At the r2SCAN level, O trapped at a vacancy of Pd in Pd2Si [P-62m] (the lowest of the inequivalent Pd sites) (remark: not checked against measurements; the whole cell distorts, so it may depend much on the cell's size) shows a log10 of the vacancies per host atom needed to trap half of the O (100 °C) of -15.1, a log10 of the vacancies per host atom needed to trap half of the O (400 °C) of -8.3 and a log10 of the vacancies per host atom needed to trap half of the O (800 °C) of -5.1.
According to a collision-limit estimate on PBE0-D3(BJ), the gas-phase reaction Ti(NMe2)3(NEt2) → Ti(NMe2)2(NEt2) + NMe2 (remark: not checked against measurements) has a log10 of an upper bound on the high-pressure rate constant in s⁻¹ (200 °C) of -15.2, a log10 of an upper bound on the high-pressure rate constant in s⁻¹ (300 °C) of -9.1 and a log10 of an upper bound on the high-pressure rate constant in s⁻¹ (400 °C) of -4.8.
At the RPBE on rescaled rev-vdW-DF2 geometries level, Ru-substituted W(100) (one host atom replaced in the top layer) (remark: the same calculation in rev-vdW-DF2 missed its lab check on pure metals) shows a substitution energy (Ru taken from solid Ru, W returned to solid W) of -0.65 eV and a segregation energy (from the like site 4.6 Å deep, negative if this site is favored) of -1.21 eV.
At the HSE06 level, titanium substituting for indium in InP shows a distance from the Ti atom to its nearest neighbour, P (charge 0) of 2.47 Å and a displacement of the Ti atom from the lattice site (charge 0) of 0.07 Å.
At the DD-PBE0 on HSE06 geometries level, As on O's site in monoclinic ZrO2 [P21/c] (charge +2, spin 1/2, on the O site with 3 Zr at a mean 2.09 Å, about C1 symmetry, nucleus: Zr with 6 O at 2.05 to 2.21 Å and 1 As at 2.58 Å, 2.58 Å from the atom with the most spin) (remark: this charge is never the stable one; the isotropic part is numerically unsure by about 3 MHz; the isotropic part lacks core polarization) shows an isotropic ⁹¹Zr hyperfine coupling a of -6.55 MHz.
At the optB88-vdW//r2SCAN+rVV10 level, the reaction Ru(dmbd)(CO)3 → Ru(dmbd)(CO)2* + CO* (Ru(dmbd)(CO)3 = tricarbonyl(2,3-dimethylbutadiene)ruthenium) at a full inhibitor layer of ethanol (bound by EtOH → C2H5O* + ½ H2; 6.7 per nm²), less one molecule per cell, on clean TiN(100) (1.78 nm² periodic slab model) (remark: not checked against measurements) shows a transition-state energy (relative to the separated reactants) of 1.17 eV, a shift of the transition-state energy by the inhibitor (inhibited less uninhibited surface, each at its best site) of 2.01 eV and a reaction energy (from the separated reactants to the adsorbed products) of 0.15 eV.
At the optB88-vdW//rev-vdW-DF2 level, adsorbed SiCl2SiCl3 on NiSi(111) (mixed Ni/Si termination, 2.6 Si/nm² preadsorbed) (periodic surface cell of 1.16 square nanometres) (remark: the same calculation in rev-vdW-DF2 missed its lab check on clean surfaces) shows a formation energy (against HCl(g), SiH4(g) and H2(g)) of -5.25 eV and a change in adsorption energy from the clean surface (positive if weaker) of 0.34 eV.
At the ωB97X-D3(BJ) level, gaseous pyrazine⁻ (doublet, anion of: pyrazine) (remark: more diffuse functions might bind the anion more; the ion is at best metastable) shows a Hirshfeld charge on each CH group of -0.08 e, a Hirshfeld charge on each N atom of -0.34 e, a Hirshfeld spin population on each CH group of 0.09 and a Hirshfeld spin population on each N atom of 0.32.